antipolar o-HfO2 (211) film (Pbca, freestanding, 5 cation layers thick), planes indexed in a 10.0 × 5.2 × 5.0 Å lattice, strained by -1.5% along both in-plane axes, bare surfaces | r²SCAN+rVV10 (remark: not checked against measurements) | bulk stress σxx at the same strain (x along the 7.14 Å in-plane cell edge, tension positive): -7.12 GPa | normal stress in the film plane at 90° to the 7.14 Å cell edge for bulk material under identical strain (compression negative): -7.29 GPa | abs(σxy) of the bulk at equal strain (x ∥ 7.14 Å cell edge, xy = film plane): 0.63 GPa | surface stress fxx (x along the 7.14 Å cell edge, tensile > 0): 4.49 N/m | surface stress in the in-plane direction orthogonal to the 7.14 Å edge of the surface cell (positive values tensile): 4.45 N/m | unsigned shear surface stress along the cell's 7.14 Å side: 0.27 N/m
a 3-atom W cluster on Ru(0001), with a full layer of H in fcc hollows, lowest form found, including any reaction with the surface | r²SCAN+rVV10 (remark: it reacts with the surface, and a lower structure may well be missing) | shortest W-W distance in the cluster: 2.44 Å | shortest bond length to surface H: 1.88 Å | Bader charge transfer from the cluster to the support (positive when the cluster loses electrons): 2.63 e | total Hirshfeld spin moment of the cluster: 0.0 Bohr magnetons | binding energy of the cluster to the surface, relative to the free cluster in the same frozen geometry (positive if bound): 13.18 eV
organosilicate glass (SiCOH) with one methyl group to each Si (modelled as Si22C22O33H66), reaction Si-CH3 + HCl → Si-Cl + CH4 of one molecule with one Si-CH3 bond, lowest found in a search over such bonds | rev-vdW-DF2 on r²SCAN+rVV10 geometries (remark: the same calculation in r2SCAN+rVV10 missed its lab check on reaction energies; the glass is a bond-switching model) | final-state energy relative to the free reactant molecule and pristine glass (by-product in the gas phase, negative if exoergic): -1.18 eV
reaction Ir(MeCp)(chd)* → Ir(cyclo[C(CH2)CHCHCHCH])(chd)* + H* on Ir(211), chd: 1,3-cyclohexadiene | harmonic transition-state theory on r²SCAN+rVV10//rev-vdW-DF2 (remark: the same calculation in rev-vdW-DF2 missed its lab check on barriers) | 200 °C forward rate constant, log10(k/s⁻¹): -0.6 | 300 °C forward rate constant, log10(k/s⁻¹): 1.8 | 400 °C forward rate constant, log10(k/s⁻¹): 3.5 | log10 of the reaction probability per gas-surface collision at 300 °C: 0.0
anatase TiO2(101) after fluorination to 10.3 F nm⁻², reaction Ti* + 4 F* + 3 Al(CH3)3(g) → Ti vacancy + TiF(CH3)3(g) + 3 AlF(CH3)2(g) at a top Ti atom (originally bonded to 4 O and 2 F), 1.16 nm² surface cell | r²SCAN+rVV10 (remark: this method missed its lab check on which materials etch) | total reaction energy per atom removed: 3.94 eV
the reaction CH3CHCH2* → CH3CHCH* + H* on Al/Ni-terminated NiAl(110) | harmonic transition-state theory on RPBE//rev-vdW-DF2 | log10 of the backward rate constant in site⁻¹ s⁻¹ at 300 °C and unit coverages: 7.3 | log10 of the reaction probability per gas-surface collision at 300 °C: -14.9
amorphous InGaZnO4 (cooled at 270 K/ps), In atom (bonded to 5 O; to 6 O without the defect; 2.36 Å from the defect) at an O vacancy (charge 0; the missing O was bonded to 1 In, 1 Ga and 1 Zn; nearest metals Zn at 1.3 Å, Ga at 2.0 Å, In at 2.4 Å, Ga at 3.2 Å and Ga at 3.5 Å) | r²SCAN (remark: not checked against measurements; a learned potential made the glass; with the core hole its sign may differ) | initial-state contribution to the In 1s binding energy shift from the average over In atoms in the defect-free film: 0.27 eV | initial-state In 1s core-level shift (CLS) from the same atom's binding energy in the pristine structure: 0.45 eV
electron-impact cracking of WHCl4 gas to WCl4⁺ + H + 2e⁻ | PBE0-D3(BJ)//ωB97X-D3(BJ) (remark: not checked against measurements) | thermochemical threshold at 0 K: 9.93 eV
elementary step cyclo[CCHCHCHCHCH]* + O* -> cyclo[CCCHCHCHCH]* + OH* on the Mo(321) surface | rev-vdW-DF2 | C-H bond length in the transition state (breaking bond): 1.59 Å | H-O separation at the saddle point for the nascent bond: 1.27 Å | TS imaginary mode frequency with a frozen slab (absolute value): 1530 cm^-1 | net atomic Bader charges summed over the adsorbate in the transition state: -2.27 e | ZPVE correction to the forward barrier height: -0.12 eV
amorphous SiO2 with 4.1 OH per nm², reaction O-H* + SiMe3(NEt2) → O-SiMe2(NEt2)* + CH4 (first ligand exchange), 1.45 nm² cell | transition-state theory on ωB97M-V//r²SCAN+rVV10 (remark: r2SCAN+rVV10 missed its lab check on barriers; one patch of a glass that a learned potential made) | log10 k_ads→TS (k in s⁻¹) at 100 °C: -8.0 | log10 k_ads→TS (k in s⁻¹) at 200 °C: -3.7 | log10 k_ads→TS (k in s⁻¹) at 300 °C: -0.8 | log10 k_ads→TS (k in s⁻¹) at 400 °C: 1.2
Cu(111) (clean surface), acetylacetone (enol) adsorbed, 0.88 nm² supercell | transition-state theory on optB88-vdW//r²SCAN+rVV10 (remark: not checked against measurements) | Ea(molecular desorption, 250 °C) in the Arrhenius rate law: 0.60 eV | base-10 logarithm of the rate constant for desorption of the intact molecule in s⁻¹ at 150 °C: 9.3 | base-10 logarithm of the rate constant for desorption of the intact molecule in s⁻¹ at 250 °C: 10.7 | base-10 logarithm of the rate constant for desorption of the intact molecule in s⁻¹ at 350 °C: 11.6 | base-10 logarithm of the rate constant for desorption of the intact molecule in s⁻¹ at 450 °C: 12.2
the reaction AlH(Me-amd)* → AlH* + Me-amd* on Al/Co-terminated CoAl(110), Me-amd: N,N'-dimethylacetamidinate | rev-vdW-DF2 (remark: this method missed its lab check) | ETS − EIS, with the adsorbed reactant as initial state: 1.23 eV